DFT results

Compound; Symmetry; Theory; Electron mass (in the ab plane) [m_e]
Ra3Ti2O7; I4/mmm; r²SCAN; 0.51